Calculated properties

r2SCAN predicts that the recoil ejection of SiF from the surface of H-passivated Si(100)-2×1 (one H on every dimer atom) after H-to-F exchange at an areal density of 1.7 nm⁻² (kick along the outward normal to the group SiF as a whole, which has 3 Si-Si bonds to the surface and whose Si lies 1.51 Å below the highest atom, 1.18 nm² cell at 0 K) (remark: on a coarse k-mesh that may miss the band edges) has a computed band gap of the slab (before the kick) of 1.64 eV.

r2SCAN gives the recoil ejection of O from the surface of bare m-ZrO2(-111) surface (kick along the outward normal to the O atom, which has 2 O-Zr bonds to the surface and is outermost, 1.33 nm² cell at 0 K) (remark: on a coarse k-mesh that may miss the band edges) a computed band gap of the slab (before the kick) of 4.16 eV.

r2SCAN gives the (10-10) surface of ZnO (P63mc) (wurtzite structure, 19.6 Å slab, relaxed in the 1×1 cell, cut between atomic planes 1.87 Å apart, with Zn and O outermost on both sides) (remark: on a k-mesh that may miss the band edges) a computed band gap of the slab (with its surface states) of 1.11 eV.

r2SCAN gives decohesion at a (10-10) layer of interstitial hydrogen atoms in Si3N4 (trisilicon tetranitride) (No. 176) (β-Si3N4-type structure, 4.53 H per nm² or 1 per primitive cell of the plane, neutral cell, cut between atomic planes 1.24 Å apart, with Si outermost on both sides, with H on the relaxed surface after cleaving) (remark: may depend on the slab's thickness; on a k-mesh that may miss the band edges) a computed band gap of the slab (with its surface states) of 1.21 eV.